[PBEsol with the coupling to phonons] Ga2 Mg1 (space group P-62m): electronic heat capacity coefficient γel = 3.50 mJ/(mol K²)
[r²SCAN+rVV10] K2TiWO6 (space group Fm-3m): calculated electronic band gap = 1.6 eV